{"compound": "clean m-ZrO2(-111)", "system": "C atom (bonded to H and 2 C; one of 5 alike) of intact adsorbed aniline, coverage 0.75 per nm²", "method": "r2SCAN ΔSCF on r2SCAN+rVV10 geometries", "remark": "its lab check passed, but had no case like this", "BE(C 1s) relative to E_vac of the surface prior to adsorption (single-line experimental calibration) [eV]": 290.03}
{"compound": "OH- and NH-terminated β-Si3N4(0001) (6.0 OH/nm², 6.0 NH/nm²)", "system": "reaction O-H* + Ru(dmpd)2 → O-Ru(dmpd)* + Hdmpd (Ru(dmpd)2 = bis(2,4-dimethylpentadienyl)ruthenium), 1.50 nm² cell, gas at 10 Pa", "method": "transition-state theory on r2SCAN+rVV10", "remark": "not checked against measurements; the slab has a lower form", "Arrhenius activation energy for desorption of the gaseous product at 250 °C [eV]": 1.26, "log10 of the pre-exponential of the product desorption step in s⁻¹ at 250 °C": 20.4, "log10 of the desorption rate constant of the gaseous product in s⁻¹ at 250 °C": 8.2}